Computed values

Task: estimate the r2SCAN+rVV10 result for AuHgCsS$_{2}$ [#67].
Answer: b-axis hole effective mass 0.67 mₑ, c-axis hole mass m$_{h}$,c 0.71 mₑ and a-axis hole mass m$_{h}$,a 1.2 mₑ

Q: What does r2SCAN give for SnMgNd$_{2}$O$_{6}$ [#14]?
A: The b-axis hole effective mass is 4.7 mₑ, the hole mass 20° off [101] is 5.9 mₑ and the hole mass 15° off [10−1] is 6.8 mₑ.

Task: estimate the r2SCAN+rVV10 result for C$_{8}$H$_{14}$O$_{12}$Zn [#2].
Answer: valence-band hole effective mass at an angle of 14° to a 7.3 mₑ and hole eff. mass (19° from ab-plane normal) 19 mₑ

Task: estimate the r2SCAN result for SnRb$_{2}$O$_{2}$S [#63].
Answer: c-axis hole mass m$_{h}$,c 1.6 mₑ and b-axis hole effective mass 1.9 mₑ

Q: What does r2SCAN+rVV10 give for Dy$_{3}$SmTl$_{4}$S$_{8}$ [#166]?
A: The effective mass of holes in the a–b plane is 0.58 mₑ and the c-axis hole mass m$_{h}$,c is 0.20 mₑ.

Q: What does r2SCAN+rVV10 give for C6H10CuLi2O11 [P-1]?
A: The hole eff. mass (19° from ab-plane normal) is 23 mₑ.

Task: estimate the r2SCAN+rVV10 result for NaK$_{5}$O$_{2}$Se [#123].
Answer: effective mass of holes in the a–b plane 3.1 mₑ

Task: estimate the r2SCAN+U+rVV10 result for TiInI$_{4}$ [#12].
Answer: hole effective mass m$_{h}$* at 6° from [001] 0.20 mₑ, b-axis hole effective mass 0.79 mₑ and hole eff. mass (6° from bc-plane normal) 2.2 mₑ